Computed values

SrHgSiS4 (Ama2)
functional: r2SCAN+rVV10
mean Bader charge (Sr): 1.59 e
mean Bader charge (Hg): 0.62 e
mean Bader charge (Si): 2.69 e
mean Bader charge (S): -1.22 e

PuZnPN (R-3m)
functional: r²SCAN
mean Bader charge (Pu): 1.93 e
mean Bader charge (Zn): 0.64 e
mean Bader charge (P): -1.11 e
mean Bader charge (N): -1.46 e

Zr3AlGe5 (Amm2)
functional: r²SCAN
mean Bader charge (Zr): 1.39 e
mean Bader charge (Al): 0.70 e
mean Bader charge (Ge): -0.98 e

C12H19Cl3O2 (P21)
functional: r2SCAN+rVV10
mean Bader charge (C): 0.23 e
mean Bader charge (H): 0.01 e
mean Bader charge (O): -1.17 e
mean Bader charge (Cl): -0.16 e

BaAl2Si2O8 (barium aluminosilicate) (P-3m1)
functional: r²SCAN
mean Bader charge (Ba): 1.73 e
mean Bader charge (Al): 2.58 e
mean Bader charge (Si): 3.34 e
mean Bader charge (O): -1.70 e

Cs2As3 (Fmmm)
functional: r2SCAN+rVV10
mean Bader charge (Cs): 0.74 e
mean Bader charge (As): -0.49 e

HfAs2 (hafnium diarsenide) (Pnma)
functional: r²SCAN
mean Bader charge (Hf): 1.77 e
mean Bader charge (As): -0.88 e

Ca2Au5Zn12 (R-3m)
functional: r²SCAN
mean Bader charge (Ca): 1.41 e
mean Bader charge (Au): -0.70 e
mean Bader charge (Zn): 0.06 e

Ca2Cu3Si (P63/mmc)
functional: r²SCAN
mean Bader charge (Ca): 1.29 e
mean Bader charge (Cu): -0.57 e
mean Bader charge (Si): -0.88 e

CaNiIr2Ga4 (R-3m)
functional: r²SCAN
mean Bader charge (Ca): 1.40 e
mean Bader charge (Ni): -0.06 e
mean Bader charge (Ir): -1.38 e
mean Bader charge (Ga): 0.35 e

Cu2TcCl6 (R-3)
functional: r2SCAN+rVV10
mean Bader charge (Cu): 0.73 e
mean Bader charge (Tc): 1.63 e
mean Bader charge (Cl): -0.52 e

Ba3Nb2S9 (P21/c)
functional: r2SCAN+rVV10
mean Bader charge (Ba): 1.53 e
mean Bader charge (Nb): 1.97 e
mean Bader charge (S): -0.95 e

MgCd2RuO6 (P21/c)
functional: r²SCAN
mean Bader charge (Mg): 1.77 e
mean Bader charge (Cd): 1.36 e
mean Bader charge (Ru): 2.26 e
mean Bader charge (O): -1.13 e

Zr3SnO4F6 (Fm-3m)
functional: r²SCAN
mean Bader charge (Zr): 2.78 e
mean Bader charge (Sn): 1.62 e
mean Bader charge (O): -1.31 e
mean Bader charge (F): -0.78 e

FrTl4Br5 (Immm)
functional: r2SCAN+rVV10
mean Bader charge (Fr): 0.83 e
mean Bader charge (Tl): 0.67 e
mean Bader charge (Br): -0.71 e

CsRbFeBr4 (P-1)
functional: r2SCAN+U+rVV10
mean Bader charge (Cs): 0.86 e
mean Bader charge (Rb): 0.85 e
mean Bader charge (Fe): 1.16 e
mean Bader charge (Br): -0.72 e

Sr5Ta5O17 (Pnnm)
functional: r²SCAN
mean Bader charge (Sr): 1.65 e
mean Bader charge (Ta): 2.92 e
mean Bader charge (O): -1.34 e

Cs4RbNaBi2 (P-6m2)
functional: r2SCAN+rVV10
mean Bader charge (Cs): 0.62 e
mean Bader charge (Rb): 0.65 e
mean Bader charge (Na): 0.74 e
mean Bader charge (Bi): -1.93 e

YIr2 (P63/mmc)
functional: r²SCAN
mean Bader charge (Y): 1.72 e
mean Bader charge (Ir): -0.86 e

Ba2Ag3In2 (Cmcm)
functional: r²SCAN
mean Bader charge (Ba): 1.23 e
mean Bader charge (Ag): -0.70 e
mean Bader charge (In): -0.17 e

RbLi4Ag3Cl12 (Im-3)
functional: r²SCAN
mean Bader charge (Rb): 0.87 e
mean Bader charge (Li): 0.92 e
mean Bader charge (Ag): 0.89 e
mean Bader charge (Cl): -0.60 e

Rh2WO6 (P42/mnm)
functional: r²SCAN
mean Bader charge (Rh): 1.51 e
mean Bader charge (W): 3.09 e
mean Bader charge (O): -1.02 e

ZnScInS3 (Cmcm)
functional: r²SCAN
mean Bader charge (Zn): 0.86 e
mean Bader charge (Sc): 1.87 e
mean Bader charge (In): 0.76 e
mean Bader charge (S): -1.16 e

Mn2B3 (Cmcm)
functional: r²SCAN
mean Bader charge (Mn): 0.88 e
mean Bader charge (B): -0.58 e

SrRhSn3 (I4mm)
functional: r²SCAN
mean Bader charge (Sr): 1.40 e
mean Bader charge (Rh): -1.06 e
mean Bader charge (Sn): -0.11 e

VRuRh6 (P4/mmm)
functional: r²SCAN
mean Bader charge (V): 1.28 e
mean Bader charge (Ru): 0.26 e
mean Bader charge (Rh): -0.26 e

HfNbFeSi2 (C2/m)
functional: r²SCAN
mean Bader charge (Hf): 1.58 e
mean Bader charge (Nb): 0.93 e
mean Bader charge (Fe): -0.67 e
mean Bader charge (Si): -0.91 e

VMoC (P3m1)
functional: r²SCAN
mean Bader charge (V): 1.13 e
mean Bader charge (Mo): 0.50 e
mean Bader charge (C): -1.63 e

Rb3SbS4 (Pnma)
functional: r2SCAN+rVV10
mean Bader charge (Rb): 0.83 e
mean Bader charge (Sb): 1.63 e
mean Bader charge (S): -1.03 e

MgPd6Ag5 (Cmmm)
functional: r²SCAN
mean Bader charge (Mg): 1.61 e
mean Bader charge (Pd): -0.31 e
mean Bader charge (Ag): 0.05 e

Sr3Al2Sn2 (Immm)
functional: r²SCAN
mean Bader charge (Sr): 1.35 e
mean Bader charge (Sn): -2.11 e

C14H8CuF4O5 (P-1)
functional: r2SCAN+rVV10
mean Bader charge (Cu): 1.21 e
mean Bader charge (H): 0.23 e
mean Bader charge (C): 0.41 e
mean Bader charge (O): -1.20 e
mean Bader charge (F): -0.69 e